Calculated properties

Q: What does HSE06 give for P on Ge's site with added H near the interface of GeO2 on Ge(001) (3.6 Å into the Ge from interface 1) (remark: one site in one model; not checked against measurements)?
A: The hydrogen binding energy at εF = ε_VBM(Ge), taking interstitial H at a depth of 6.3 Å in Ge as the reference (positive when binding is favourable) is 0.33 eV, the binding energy relative to interstitial H at a depth of 6.3 Å in the Ge (positive if bound) with the Fermi level at Ge midgap is 0.99 eV and the H binding energy referenced to an interstitial site 6.3 Å inside the Ge (Fermi energy at the CBM of Ge, positive if favorable) is 0.73 eV.